Calculated properties

compound & symmetry & system & functional & surface energy [J/m²] \\
\hline
Pt₂ZrAl & P6₃/mmc, hexagonal & (101̄0) surface, half a layer of Al termination above Pt₂Zr & r²SCAN & 2.09 \\
TaCo3 & R-3m & (10-11) surface, ending in half a plane of Co over 2 Co and Co & r²SCAN & 2.71 \\
BiF₅ & I4/m, tetragonal & (100) surface, F termination above F & r²SCAN+rVV10 & 0.18 \\
RuPSe & P21/c & (100) surface, ending in Se over Ru & r²SCAN & 0.54 \\
beta-Ni₂As₂O₇ & C2/m, monoclinic & (111) surface, O termination above O and Ni & r²SCAN+U & 0.75 \\
La₂Au & Pnma, orthorhombic & (100) surface, half a layer of La termination above La & r²SCAN & 0.94 \\
BaPdSb₂ & Cmcm, orthorhombic & (010) surface, Sb termination above Ba & r²SCAN+rVV10 & 0.92 \\
SrAg2Si2 & I4/mmm & (112) surface, ending in Si over SrAg2 & r²SCAN & 0.89 \\